Computed values

Task: estimate the HSE06 hybrid DFT result for Tl on the Cd site in a sheet of cadmium iodide (1 in 12).
Answer: electron affinity 5.77 eV

Q: What does r2SCAN meta-GGA give for Se substituting for Sb in SrHfSb2 (R-3m) (1 in 14)?
A: The substitution energy is -1.36 eV.

Task: estimate the r2SCAN+rVV10 result for a (0 0 1) slab of silicon (8.2 Å film, hydrogen-capped).
Answer: calculated band gap 1.69 eV
Experimentally, bulk Si (diamond structure, Fd-3m) has a band gap of 1.1 eV (0 K).

Task: estimate the DFT-LDA result for Ag on the Li site in cubic LiMg$_2$Ga (Fm-3m) (1 in 8).
Answer: substitution energy 0.09 eV

Task: estimate the DFT (PBE) result for a (0 0 1) slab of t-lanthanum niobate (8.8 Å film).
Answer: electron affinity 2.99 eV

Task: estimate the DFT (PBE) result for a (010) film of ordered Ta$_{0.5}$Nb$_{0.5}$N (about 12 Å thick (on the ordered crystal's own axes), with C for the outermost N).
Answer: work function 4.49 eV

Q: What does DFT (PBE) give for Ag on the Cu site in rhombohedral CuOsO$_3$ (R-3c) (1 in 8)?
A: The substitution energy is 1.06 eV.

Q: What does r2SCAN+rVV10 give for a (11-20) slab of hexagonal NiFe (P-6m2) (4.9 Å film)?
A: The density of states within about 0.2 eV of the Fermi level is 0.627 states/eV per atom, the spin polarisation near the Fermi level is -55.18 % and the largest spin moment on one atom is 3.139 μB.

Task: estimate the HSE06 hybrid DFT result for hexagonal ordered Sn$_{1.5}$Ge$_{1.5}$PN$_3$ (P-6).
Answer: calculated band gap 0.00 eV

Q: What does PBE+D3(BJ) give for rhombohedral BiSbSeS$_2$ (R3m)?
A: The density is 6.197 g/cm³, the mean distance to the nearest neighbour is 2.790 Å, the lattice constant a is 3.996 Å, the lattice constant c is 27.54 Å, the mean distance from S to its 3 nearest neighbours is 2.821 Å and the mean distance from Se to its 3 nearest neighbours is 2.786 Å.

Task: estimate the rev-vdW-DF2 result for Mo2SSe2Te (P3m1).
Answer: lattice constant a 3.325 Å and lattice constant c 13.08 Å

Task: estimate the vdW-DF-cx result for a (0 0 1) slab of orthorhombic TaNb$_2$C$_3$ (Immm) (9.5 Å film).
Answer: density of states within about 0.2 eV of the Fermi level 0.405 states/eV per atom

Q: What does DFT (PBE) give for Pb on the Ti site in LiNbO3-type TiFeO$_3$ (1 in 8) (remark: doubtful)?
A: The net spin moment of the cell is 0.106 μB and the largest spin moment on one atom is 3.624 μB.

Q: What does DFT (PBEsol) give for a neutral N vacancy defect in trigonal calcium nitride hydride (P-3m1) (36-atom cell)?
A: The mean outward shift of the defect site's first shell of neighbours is 0.117 Å and the largest shift of a host atom is 0.117 Å.

Task: estimate the r2SCAN meta-GGA result for FeCo7 (P-6m2).
Answer: density of states within about 0.4 eV of the Fermi level 0.895 states/eV per atom, spin polarisation near the Fermi level -72.96 % and largest spin moment on one atom 2.765 μB

Task: estimate the WC result for a (0 0 1) slab of tetragonal AuSn$_2$ (I4/mmm) (12.9 Å film) (remark: doubtful: it includes the strain energy of another functional's geometry).
Answer: surface energy 0.34 J/m²

Q: What does DFT (PBE) give for vanadium on the Hf site (next to 3 S and 3 Se) in trigonal Hf$_2$ZrS$_5$Se (P3m1) (12.5% V)?
A: The net spin moment of the cell is 1.002 μB and the largest spin moment on one atom is 1.157 μB.

Q: What does DFT-LDA give for Ge on the N site (site 3 of 4) in orthorhombic Sc$_5$InN$_6$ (Cmmm) (1 in 12) (remark: doubtful)?
A: The net spin moment of the cell is 0.368 μB and the largest spin moment on one atom is 0.067 μB.

Q: What does DFT (PBEsol) give for a (1 1 0) slab of cubic MgLu$_2$Ga (Fm-3m) (10.0 Å film)?
A: The calculated band gap is 0.00 eV.

Task: estimate the EAM (force field) result for trigonal CoPtCu (P3m1).
Answer: volume 12.4 Å³ per atom

Q: What does PBE0 give for neutral interstitial N in cubic germanium nitride (I-43d) (28-atom cell)?
A: The calculated gap between filled and empty levels is 2.405 eV, the net spin moment of the cell is 1 μB and the largest spin moment on one atom is 0.352 μB.

Task: estimate the PBEsol+D3 result for the (10-10) surface of AuCuSb2 (P-3m1) (7.4 Å film) (remark: doubtful).
Answer: density of states within about 0.2 eV of the Fermi level 0.287 states/eV per atom

Task: estimate the DFT-LDA result for the (010) surface of FeAsS (P21/c) (11.2 Å film) (remark: doubtful).
Answer: electron affinity 4.92 eV

Q: What does DFT (PBEsol) give for a (11-20) slab of hexagonal WCo (P-6m2) (8.1 Å film)?
A: The magnetic moment is 0.29 μB per atom.